At the DFT-LDA level, TaS2H [R3m] (remark: without LO-TO splitting) shows a highest optical phonon frequency at Γ of 1542 cm^-1.
At the DFT (PBEsol) level, CuRu4Ti5 [P4/m] (remark: without LO-TO splitting) shows a highest optical phonon frequency at Γ of 334 cm^-1.
At the PET-OMAD-S (machine-learned potential) level, KLi2SbSe4 [I-42m] (remark: without LO-TO splitting) shows a highest optical phonon frequency at Γ of 303 cm^-1.
According to DFT (PBEsol), AuBiNiSn [P3m1] (remark: without LO-TO splitting) has a highest optical phonon frequency at Γ of 202 cm^-1.
At the EAM (force field) level, AgMgPtZr [F-43m] (remark: without LO-TO splitting) shows a highest optical phonon frequency at Γ of 299 cm^-1.
At the PET-OMAD-S (machine-learned potential) level, GeZr2 [P-62m] (remark: without LO-TO splitting) shows a highest optical phonon frequency at Γ of 278 cm^-1.
According to PET-OMAD-S (machine-learned potential), Ba2In2Bi2P [C2/m] (remark: without LO-TO splitting) has a highest optical phonon frequency at Γ of 284 cm^-1.
According to r2SCAN meta-GGA, AlGe2V8 [C2/m] (remark: without LO-TO splitting) has a highest optical phonon frequency at Γ of 394 cm^-1.